DFT results

Compound, Case, Functional, Remark, "Change in defect formation energy at -1.5% volumetric strain under hydrostatic deformation, charge state 0 [meV]", "Change in defect formation energy at +1.5% volumetric strain under hydrostatic deformation, charge state 0 [meV]", Change in defect formation energy at -2% biaxial strain in the (001) plane for charge state 0 [meV], Change in defect formation energy at +2% biaxial strain in the (001) plane for charge state 0 [meV], "ΔE_form (-1% strain, uniaxial stress ∥ [100], q = 0, most stable orientation) [meV]", "ΔE_form (+1% strain, uniaxial stress ∥ [100], q = 0, most stable orientation) [meV]"
wurtzite aluminum nitride, "defect pair of a H interstitial defect and C incorporated on the N sublattice, ground-state configuration in each charge state", DFT-HSE06, not checked against measurements, 96, -94, 151, -153, 11, -57